{"compound": "K2ZrSi3O9·H2O (001) surface", "space_group": "P2_12_12_1", "system": "terminated by H over H, O, a half layer of O, Si, a half layer of O, KO and KO", "method": "r²SCAN", "outward relaxation of surface H atoms relative to the slab center [angstrom]": -0.90}
{"compound": "Ca3Mg2Cu2As4", "space_group": "P-3m1", "system": "(10-12) surface, ending in half a plane of Ca over Cu", "method": "r²SCAN", "outward relaxation of surface Ca atoms relative to the slab center [angstrom]": -0.54}
{"compound": "Sc3Se (001) surface", "space_group": "Cmcm", "system": "terminated by a half layer of ScSe over Sc", "method": "r²SCAN", "outward relaxation of surface Sc atoms relative to the slab center [angstrom]": -0.20, "outward relaxation of surface Se atoms relative to the slab center [angstrom]": 0.00}
{"compound": "Zr3HfO (111) surface", "space_group": "Pm-3m", "system": "terminated by a half layer of O over HfZr3", "method": "r²SCAN", "outward relaxation of surface O atoms relative to the slab center [angstrom]": -0.41}
{"compound": "KCuUS3", "space_group": "Cmcm", "system": "(010) surface, ending in K over 2 S", "method": "r²SCAN", "outward relaxation of surface K atoms relative to the slab center [angstrom]": -0.45}
{"compound": "Mg6Ge2Si (001) surface", "space_group": "Immm", "system": "terminated by a half layer of Mg2Si over Mg2Ge", "method": "r²SCAN", "outward relaxation of surface Mg atoms relative to the slab center [angstrom]": -0.12, "outward relaxation of surface Si atoms relative to the slab center [angstrom]": 0.02}
{"compound": "FeMnCaP2 (001) surface", "space_group": "I-4m2", "system": "terminated by a half layer of Ca over P", "method": "r²SCAN", "outward relaxation of surface Ca atoms relative to the slab center [angstrom]": -0.38}
{"compound": "Ba3SiO (100) surface", "space_group": "Pnma", "system": "terminated by 2 Ba over Si", "method": "r2SCAN+rVV10", "remark": "The ionisation energy lies outside the usual range, so it may be wrong", "outward relaxation of surface Ba atoms relative to the slab center [angstrom]": -0.27}
{"compound": "CaSn2O4", "space_group": "Imma", "system": "(110) surface, ending in half a plane of Sn over O", "method": "r²SCAN", "outward relaxation of surface Sn atoms relative to the slab center [angstrom]": -0.40}
{"compound": "SmZn2Al2", "space_group": "I4/mmm", "system": "(101) surface, ending in Zn over Al", "method": "r²SCAN", "outward relaxation of surface Zn atoms relative to the slab center [angstrom]": 0.01}
{"compound": "beryllium sulfide (BeS)", "space_group": "P4_2/mnm", "system": "(100) slab, terminated by Be over S", "method": "r²SCAN", "outward relaxation of surface Be atoms relative to the slab center [angstrom]": -0.51}
{"compound": "MnSO3·3H2O", "space_group": "P21/c", "system": "(001) surface, ending in half a plane of H over half a plane of H and O", "method": "r2SCAN+U+rVV10", "outward relaxation of surface H atoms relative to the slab center [angstrom]": -0.78}